formula & system & functional & remark & result \\
\hline
tricarbonyl(1,3-cyclohexadiene)ruthenium adsorbed on α-cristobalite SiO2(101) with 2.4 OSiMe3 and 2.4 OH per nm² & adsorbed as the whole molecule, 0.61 per square nanometre & rev-vdW-DF2//r2SCAN+rVV10 & not checked against measurements; distant slab atoms move, so it may depend on the cell's size; one of several forms of this termination & E$_{slab}$+ads − E$_{slab}$ − E$_{ads}$,free -0.50 eV \\
XeF$_2$ on amorphous Al$_2$O$_3$ with 7.2 OH/nm² & adsorbed as the whole molecule, 0.90 per square nanometre & r2SCAN+rVV10 & not checked against measurements; one small patch, and a learned potential made the glass; the surface is metastable, as it has a lower form; at best metastable, as a reacted form is lower in r2SCAN+rVV10 & E$_{slab}$+ads − E$_{slab}$ − E$_{ads}$,free -0.92 eV \\
Si(nPr)(OMe)3 adsorbed on amorphous HfO2 with 6.7 OH per nm² & adsorbed as the whole molecule, 0.42 per square nanometre & rev-vdW-DF2//r2SCAN+rVV10 & not checked against measurements; one small patch, and a learned potential made the glass & E$_{slab}$+ads − E$_{slab}$ − E$_{ads}$,free -1.20 eV \\
AlCl3-adsorbed hydroxylated bixbyite Y2O3 (111) surface, 3.1 bridging OH groups/nm² & adsorbed without dissociation, 0.52/nm² & rev-vdW-DF2//r2SCAN+rVV10 & not checked against measurements; counts from the monomer, though the vapour can be largely dimers & E$_{slab}$+ads − E$_{slab}$ − E$_{ads}$,free -3.69 eV \\
thiophene adsorbed on Si(100)-(2×1), with one OH and one H on each dimer, and every OH on the same side of the row & adsorbed as the whole molecule, 0.85 per square nanometre & rev-vdW-DF2//r2SCAN+rVV10 & not checked against measurements & E$_{slab}$+ads − E$_{slab}$ − E$_{ads}$,free -0.42 eV \\
O$_3$* on Rh(111) at an EtCp precoverage of 1.9 nm⁻² & supercell area of 1.57 nm² & r2SCAN+rVV10//rev-vdW-DF2 & the same calculation in rev-vdW-DF2 missed its lab check on clean surfaces; the energy of spin polarization is rev-vdW-DF2's; includes a transfer of charge that depends on the cell, and is probably overstated; an adsorbed state may be short-lived; only a state on top of the layer, and a chemisorbed one may have been missed; it may split as it lands; the slab's lower magnetic state isn't used & chemisorption or physisorption energy (negative if bound) -0.92 eV \\
SiMeCl3 adsorbed on Ir(111), with a quarter layer of O in fcc hollows (2×2) & adsorbed as the whole molecule, 0.98 per square nanometre & r2SCAN+rVV10 & not checked against measurements; at best metastable, as a reacted form is lower in r2SCAN+rVV10 & E$_{slab}$+ads − E$_{slab}$ − E$_{ads}$,free -0.77 eV \\
PH$_3$ adsorbed on single-layer WSe$_2$ without a substrate & adsorbed as the whole molecule, 0.66 per square nanometre & r2SCAN+rVV10 & not checked against measurements & E$_{slab}$+ads − E$_{slab}$ − E$_{ads}$,free -0.18 eV \\
SiH4 adsorbed on hydroxylated anatase TiO2(001), with 4.7 terminal OH per nm² & coverage 0.78 per nm², intact & rev-vdW-DF2//r2SCAN+rVV10 & not checked against measurements; the real surface's reconstruction is left out & E$_{slab}$+ads − E$_{slab}$ − E$_{ads}$,free -0.22 eV \\
H$_2$ adsorbed on the Mo(321) surface precovered with 5.4 × 10^14 SiCl/cm² & supercell area of 1.11 nm² & optB88-vdW//rev-vdW-DF2 & the same calculation in rev-vdW-DF2 missed its lab check on clean surfaces; an adsorbed state may be short-lived; it may split as it lands; the layer is metastable & chemisorption or physisorption energy (negative if bound) -0.35 eV; adsorption energy relative to that on the clean surface (positive = destabilized) 0.06 eV \\
Ta(NtBu)(NEt2)3 adsorbed on hydroxylated monoclinic ZrO2(-111), with 4.5 bridging OH per nm² & adsorbed as the whole molecule, 0.56 per square nanometre & rev-vdW-DF2//r2SCAN+rVV10 & not checked against measurements & E$_{slab}$+ads − E$_{slab}$ − E$_{ads}$,free -1.17 eV \\
AlCl3 on GaN(0001) where each top Ga atom carries either OH (three in four) or H2O (one in four) & adsorbed without dissociation, 0.95/nm² & rev-vdW-DF2//r2SCAN+rVV10 & not checked against measurements; the slab has an unscreened polarization field; counts from the monomer, though the vapour can be largely dimers; the surface is metastable, as it has a lower form; a bond of the surface opens & E$_{slab}$+ads − E$_{slab}$ − E$_{ads}$,free -2.54 eV \\
MoO$_2$Cl$_2$ adsorbed on the H-precovered (7.3 nm⁻²), Si-terminated (112) surface of tetragonal MoSi$_2$ & supercell area of 1.24 nm² & rev-vdW-DF2 & this method missed its lab check on clean surfaces; the surface itself rearranges; the layer rearranges into a higher form than its reference, and a lower one may exist; an adsorbed state may be short-lived; it may split as it lands & chemisorption or physisorption energy (negative if bound) -2.62 eV; adsorption energy relative to that on the clean surface (positive = destabilized) 0.35 eV \\
CuCl adsorbed on Al-terminated θ-CuAl2(001) precovered with 8.2 Cl per nm² & 1.46 nm² cell & RPBE//rev-vdW-DF2 & the same calculation in rev-vdW-DF2 missed its lab check on clean surfaces; the surface itself rearranges; an adsorbed state may be short-lived; it may split as it lands & chemisorption or physisorption energy (negative if bound) -0.77 eV; adsorption energy relative to that on the clean surface (positive = destabilized) 1.96 eV \\
SiMeCl3 adsorbed on a free monolayer of MoS2 & adsorbed as the whole molecule, 0.72 per square nanometre & ωB97M-V//r2SCAN+rVV10 & not checked against measurements & E$_{slab}$+ads − E$_{slab}$ − E$_{ads}$,free -0.47 eV \\
HBr(ads) on Al$_3$Ti(110) with Al termination & - & RPBE//rev-vdW-DF2 & the same calculation in rev-vdW-DF2 missed its lab check & chemisorption or physisorption energy (negative if bound) -0.01 eV \\
adsorbed RuO$_4$ on Ru(10$\bar{1}$1) & - & rev-vdW-DF2 & this method missed its lab check; some starts fell apart, so it may be short-lived & chemisorption or physisorption energy (negative if bound) -6.20 eV; formation energy E$_f$ with respect to solid ruthenium and gaseous H$_2$O and H$_2$ 0.21 eV \\
MoOCl4 adsorbed on bare RuAl(110) & coverage 1.00 per nm², intact & vdW-DF2 & the same calculation in r2SCAN+rVV10 missed its lab check; at best metastable, as a reacted form is lower in r2SCAN+rVV10 & E$_{slab}$+ads − E$_{slab}$ − E$_{ads}$,free -2.63 eV \\
Hf(NEt2)4 adsorbed on TiN(111), with a full layer of NH in the places of the next N & coverage 0.68 per nm², intact & vdW-DF2 & not checked against measurements; an idealized termination & E$_{slab}$+ads − E$_{slab}$ − E$_{ads}$,free -0.89 eV \\
adsorbed NH$_3$ on β-Si$_3$N$_4$(0001) with surface densities of 6.0 nm⁻² OH and 6.0 nm⁻² NH & adsorbed as the whole molecule, 0.67 per square nanometre & RPA@PBEsol//r2SCAN+rVV10 & not checked against measurements; the surface is metastable, as it has a lower form & E$_{slab}$+ads − E$_{slab}$ − E$_{ads}$,free -0.52 eV \\
Ir(EtCp)(cod) adsorbed on Al/Ir-terminated IrAl(110) & cod: 1,5-cyclooctadiene & r2SCAN+rVV10//rev-vdW-DF2 & the same calculation in rev-vdW-DF2 missed its lab check & chemisorption or physisorption energy (negative if bound) -1.15 eV; formation energy E$_f$ with respect to solid iridium and gaseous CH$_4$ and H$_2$ 16.12 eV \\
Si(CH3)3(N(C(CH3)(NCH(CH3)2))(CH(CH3)2)) adsorbed on Cu(111) & - & optB88-vdW//rev-vdW-DF2 & the same calculation in rev-vdW-DF2 missed its lab check & chemisorption or physisorption energy (negative if bound) -1.10 eV; formation energy referenced to gas-phase CH$_4$, NH$_3$, SiH$_4$ and H$_2$ 6.00 eV \\
HNMe2 adsorbed on bare Si0.5Ge0.5(100), with buckled dimers (p(2×2)) & adsorbed as the whole molecule, 0.82 per square nanometre & ωB97M-V//r2SCAN+rVV10 & the same calculation in r2SCAN+rVV10 missed its lab check; one random arrangement of the alloy & E$_{slab}$+ads − E$_{slab}$ − E$_{ads}$,free -2.14 eV \\
adsorbed SiH$_2$Cl$_2$ on a hydroxylated rutile SnO$_2$(110) slab with 4.7 terminal OH and 4.7 bridging OH per square nanometre & adsorbed as the whole molecule, 0.78 per square nanometre & rev-vdW-DF2//r2SCAN+rVV10 & not checked against measurements; depends on the slab's thickness & E$_{slab}$+ads − E$_{slab}$ − E$_{ads}$,free -0.35 eV \\